| Formula | Case | Theory | Remark | Result |
|---|---|---|---|---|
| CH2CHC(O)CCHC adsorbed on Mo(110) | - | RPBE//rev-vdW-DF2 | the same calculation in rev-vdW-DF2 missed its lab check | E$_f$ [CH$_4$(g)/H$_2$O(g)/H$_2$(g) reference] 7.05 eV |
| near-interface oxygen vacancy in a-Al$_2$O$_3$/a-InGaZn$_4$O$_7$ | layer: amorphous InGaZn$_4$O$_7$, distance from interface 1: 5.0 Å, bonded atoms: 1 Ga + 3 Zn, Fermi level: VBM of a-InGaZn$_4$O$_7$, reference: O$_2$ molecules | HISS | one site in one model; includes a wider rearrangement of the stack; not checked against measurements | formation energy of the +1 charge state 1.54 eV; formation energy of the 0 charge state 3.26 eV |
| SiH$_2$F on the Ni/Si-terminated (111) surface of NiSi | - | r2SCAN+rVV10//rev-vdW-DF2 | the same calculation in rev-vdW-DF2 missed its lab check | E$_f$ [HF(g)/SiH$_4$(g)/H$_2$(g) reference] -2.12 eV |
| AlCp adsorbed on Al-terminated Al3Ti(110) | - | optB88-vdW//rev-vdW-DF2 | the same calculation in rev-vdW-DF2 missed its lab check | formation energy (against AlCp(g)) -1.86 eV; E$_{form}$ (ref. Al(s), CH$_4$(g), H$_2$(g)) 4.73 eV |
| CH3CC adsorbed on Si-terminated NbSi2(10-12) | - | optB88-vdW//rev-vdW-DF2 | the same calculation in rev-vdW-DF2 missed its lab check | energy of formation from CH$_4$(g) and H$_2$(g) 2.55 eV |
| CHCHCHC adsorbed on Ru(0001) already carrying 11.8 O adatoms per square nanometre | in-plane cell area 1.02 nm² | r2SCAN+rVV10//rev-vdW-DF2 | the same calculation in rev-vdW-DF2 missed its lab check on clean surfaces | energy of formation from CH$_4$(g) and H$_2$(g) 5.75 eV; coverage-induced change in adsorption energy from the clean surface (positive if weaker) 2.39 eV |
| O$_2$_i molecule in a-In-Ga-Zn-O at an In:Ga:Zn atomic ratio of 1:1:4 | for E$_F$ at the CB minimum and a reservoir of O$_2$ gas, at the edge of a void where it settles at charge 0 as triplet O$_2$, one O having zero metal coordination and its partner attached to Zn at 2.38 Å | hybrid DFT (HSE06) | a learned potential made the glass; not checked against measurements, and a related check on crystals missed; without dispersion; one site in one model | energy required to form the defect in charge state 0 1.39 eV; energy required to form the defect in charge state -1 0.46 eV; energy required to form the defect in charge state -2 -0.19 eV |
| substitutional chlorine impurity (Cl_O) in low-density (5.24 g cm⁻³) amorphous InGaZnO$_4$ | relative to half a molecule each of Cl$_2$ and O$_2$, electron chemical potential at the CBM, O site with original nearest neighbours Ga at 1.82, 1.89 Å and Zn at 2.03 Å | HSE06 (relaxed in HSE06) | a learned potential made the glass; not checked against measurements; one site in one model | energy required to form the defect in charge state +1 1.29 eV; energy required to form the defect in charge state -1 1.75 eV |
| Ti(N(CH3)2)2N adsorbed on N/Ti-terminated TiN(100) | - | r2SCAN+rVV10//rev-vdW-DF2 | the same calculation in rev-vdW-DF2 missed its lab check | energy of formation from Ti(s), CH$_4$(g), NH$_3$(g) and H$_2$(g) 0.77 eV |
| CH$_2$OH adsorbed on Ir(111) already carrying 13.6 F adatoms per square nanometre | in-plane cell area 1.03 nm² | RPBE//rev-vdW-DF2 | the same calculation in rev-vdW-DF2 missed its lab check on clean surfaces | E$_f$ [CH$_4$(g)/H$_2$O(g)/H$_2$(g) reference] 1.01 eV; coverage-induced change in adsorption energy from the clean surface (positive if weaker) -0.60 eV |
| cyclo[CCH$_2$CH$_2$CHCHCHCH$_2$CH]* on Rh(211) | - | r2SCAN+rVV10//rev-vdW-DF2 | the same calculation in rev-vdW-DF2 missed its lab check; the slab's lower magnetic state isn't used | energy of formation from CH$_4$(g) and H$_2$(g) 6.77 eV |
| Ni(111) surface with adsorbed Ni(CH$_3$N(CH$_3$)CH$_2$C(CH$_3$)O) | - | optB88-vdW//rev-vdW-DF2 | the same calculation in rev-vdW-DF2 missed its lab check | ΔE$_f$ (vs. Ni(s), CH$_4$(g), H$_2$O(g), NH$_3$(g), H$_2$(g)) 4.37 eV |
| Ni(CH3NC(CH2)NCH3)(Me-amd) adsorbed on Si-terminated NiSi2(111) | Me-amd: N,N'-dimethylacetamidinate | r2SCAN+rVV10//rev-vdW-DF2 | the same calculation in rev-vdW-DF2 missed its lab check | energy of formation from Ni(s), CH$_4$(g), NH$_3$(g) and H$_2$(g) 7.84 eV |
| O interstitial in an amorphous In-Zn mixed oxide (In:Zn = 2:1 by moles of metal) | site geometry at q = 0: peroxide, O(1)–Zn 2.08 Å, O(1)–In 2.18, 2.44 Å, O(2)–In 2.26, 2.27 Å, E$_F$ = E$_C$, ½O$_2$ reference | DFT (r2SCAN) | a learned potential made the glass; not checked against measurements, and a related check on crystals missed; one site in one model | energy required to form the defect in charge state 0 0.92 eV |
| self-trapped holes (a peroxide at charge +2) in amorphous In-Ga-Zn oxide (In:Ga:Zn = 1:3:6) | on atoms within a few Å of an O site at the top of the valence band, originally bonded to Zn at 1.95 Å, Zn at 1.96 Å, Zn at 2.04 Å, Zn at 2.06 Å, Fermi level at the conduction band minimum, against the perfect film | DD-PBE0 | a learned potential made the glass; not checked against measurements, and a related check on crystals missed; one site in one model | energy required to form the defect in charge state +2 5.28 eV |
| SiH$_2$ adsorbate on Pt(111) | - | rev-vdW-DF2 | this method missed its lab check | energy of formation from SiH$_4$(g) and H$_2$(g) -1.85 eV |